Calculated properties

compound & symmetry & functional & result \\
\hline
Ca$_6$BeTh$_6$F$_{30}$ & R-3, no. 148 & r2SCAN+rVV10 & density 6.22 g/cm³; energy above competing phases 60 meV/atom; cohesive energy 5.98 eV/atom \\
Ba6In2O & C2/m & r2SCAN+rVV10 & density 5.07 g/cm³; energy above competing phases 28 meV/atom; cohesive energy 3.32 eV/atom; states at Fermi level 0.76 per eV per atom \\
Hf2GaC & R-3m & r2SCAN meta-GGA & density 11.30 g/cm³; energy above competing phases 43 meV/atom; cohesive energy 6.62 eV/atom; states at Fermi level 0.25 per eV per atom \\
Li$_2$Si$_4$O$_9$ & P2$_1$/c, no. 14 & r2SCAN meta-GGA & density 2.46 g/cm³; cohesive energy 6.04 eV/atom \\
TiPtGa & P63/mmc & GGA-PBEsol & density 11.60 g/cm³; states at Fermi level 0.56 per eV per atom \\
Na$_5$Ca$_7$Co$_4$N$_{12}$ & Pm, no. 6 & r2SCAN meta-GGA & density 3.18 g/cm³; energy above competing phases 33 meV/atom; cohesive energy 3.97 eV/atom \\
BaPbCdF$_6$ & P3m1, no. 156 & r2SCAN+U & density 6.32 g/cm³; energy above competing phases 41 meV/atom \\
Ti5Te8 & R3 & GGA-PBEsol & density 6.64 g/cm³; energy above competing phases 23 meV/atom; states at Fermi level 0.80 per eV per atom \\